Calculated properties

At the DFT-PBEsol level, the (010) surface of V2Ti2O7 (space group C2/m) (8.6 Å film) shows a N(E) within ~0.2 eV of EF of 0.544 states/eV per atom, a spin polarisation near the Fermi level of 94.35 % and a highest spin moment of any atom of 1.595 μB.